- ilmenite-type ZnTiO3 (space group R-3), As substituting for Zn, 1 in 8: r2SCAN meta-GGA (remark: doubtful: it includes the strain energy of another functional's geometry) substitution energy E_sub 3.7 eV
- Bi2CsBr7 (space group P-1), Sn_{Bi} center (site 2 of 2), substitution level 1/8: DFT (PBEsol) substitution energy E_sub 0.5 eV
- Ga2In5Te5Se2 (space group Cm), Bi_{In} center (site 4 of 5), substitution level 1/15: PET-MAD-S 1.6 (machine-learned potential) substitution energy E_sub 0.4 eV
- AuRh3Y2 (space group R-3m), Pd_{Au} center, substitution level 1/4: PET-MAD-S 1.6 (machine-learned potential) substitution energy E_sub -0.1 eV
- Sc4GeCBi (space group P2_1/m), Sb_{Bi} center, substitution level 1/4: DFT (PBEsol) substitution energy E_sub -0.6 eV
- AlFe2Mo (space group Fm-3m), Pb_{Mo} center, substitution level 1/8: DFT (PBEsol) (remark: not the ground state) substitution energy E_sub 1.8 eV
- marcasite-type ruthenium dinitride, W_{Ru} center, substitution level 1/8: r2SCAN meta-GGA substitution energy E_sub -0.5 eV
- MgHgZnTe3 (space group Cm), Cu substituting for Hg, 1 in 6: DFT (PBEsol) substitution energy E_sub 0.7 eV
- In3La5O (space group Fmmm), Ge_{In} center (9-fold site), substitution level 1/12: rev-vdW-DF2 (remark: doubtful: it includes the strain energy of another functional's geometry) substitution energy E_sub -0.7 eV
- Sn3TaS8 (space group P-3m1), Se_{S} center (site 4 of 4), substitution level 1/24: r2SCAN meta-GGA (remark: doubtful: it includes the strain energy of another functional's geometry) substitution energy E_sub 0.2 eV
- NbLaBa2O6 (space group C2/m), Lu_{Ba} center, substitution level 1/6: SevenNet-0 (machine-learned potential) substitution energy E_sub -0.4 eV
- L12 titanium trialuminide, Ge_{Al} center, substitution level 1/24: MS-PBEl (remark: doubtful: it includes the strain energy of another functional's geometry) substitution energy E_sub 0.4 eV
- Al3Pd4La2Si (space group P-4m2), Pt_{Pd} center (site 2 of 3), substitution level 1/16: PET-OMat-S (machine-learned potential) substitution energy E_sub -0.5 eV
- Cu3Sc3SiGe2 (space group P31m), Au_{Cu} center, substitution level 1/9: vdW-DF-C09 (remark: doubtful: it includes the strain energy of another functional's geometry) substitution energy E_sub -0.2 eV
- SnZn2La5 (space group I4/mcm), In_{Zn} center, substitution level 1/8: r2SCAN meta-GGA substitution energy E_sub -0.7 eV
- NbTi2Mg (space group P4/mmm), vanadium-on-Ti substitution, substitution level 1/16: r2SCAN+SOC (remark: doubtful: it includes the strain energy of another functional's geometry) substitution energy E_sub 0.3 eV